Formula  Space group  System  Method  Remark  Result
beta-lithium orthophosphate  Pmn21  point defect Mn_Li, 4b site (0.25, 0.33, 0.5), under growth conditions most favorable to the defect  r2SCAN with HSE06 band edges  further charges may be stable  formation energy with Fermi level in mid gap 0.74 eV
SnO(SO4)  C2/c  T/K = 300  r²SCAN  -  median free path (heat carriers) 14 nm; median lifetime (heat carriers) 4.8 ps
BaAu4In2  I4/mcm  197Au Mössbauer spectrum  r²SCAN  -  quadrupole splitting (Au) -1.68 mm/s; field gradient Vzz (Au) -14.1 ×10²¹ V/m²; field gradient's asymmetry (Au) 0.88
ZnIn2Te2S2  P1  -  r2SCAN+rVV10  -  rms displacement at 298 K (Zn, a) 0.126 Å; rms displacement at 298 K (Zn, b) 0.122 Å; rms displacement at 298 K (Zn, c) 0.121 Å; rms displacement at 298 K (In, a) 0.124 Å; rms displacement at 298 K (In, b) 0.119 Å; rms displacement at 298 K (In, c) 0.113 Å
MnIrZn2  I4/mmm  -  r2SCAN with spin–orbit coupling  -  orbital moments (spins along c, Mn) 0.032 μB; orbital moments (spins along c, Ir) 0.031 μB; orbital moments (spins along c, Zn) 0.000 μB; orbital moments (spins along a, Mn) 0.024 μB; orbital moments (spins along a, Ir) 0.055 μB
AuInGeSe3  Cmcm  -  r²SCAN  -  field gradient Vzz (Au) -37.0 ×10²¹ V/m²; field gradient's asymmetry (Au) 0.14; quadrupole coupling size (Au) 490 MHz; highest NQR line (Au) 246 MHz
melt-quenched amorphous arsenic-antimony-tellurium (7 at.% As, 7 at.% Sb and 86 at.% Te)  -  -  r²SCAN  -  static dielectric constant 34.740
BiHgTeI  P3m1  -  r2SCAN+rVV10  -  quadrupole coupling size (Hg) 41.6 MHz; highest NQR line (Hg) 20.8 MHz
NpOF3  C2/m  -  r2SCAN+rVV10 shifted to the HSE06 gap  -  onset of direct absorption at 10 per μm 6.02 eV
MgAu3  P63/mmc  -  r²SCAN  -  quadrupole coupling size (Au) 84.3 MHz; highest NQR line (Au) 47.0 MHz
4H-SiC covered by Nb2Si2O9  -  -  r2SCAN with hybrid band edges  a learned potential made the glass; this method failed a lab check: barrier for electrons  electron barrier 0.53 eV
OsC3O3I2  C2/m  -  r2SCAN+rVV10  -  field gradient Vzz (Os) -10.1 ×10²¹ V/m²; field gradient's asymmetry (Os) 0.31; quadrupole coupling size (Os) 210 MHz; highest NQR line (Os) 107 MHz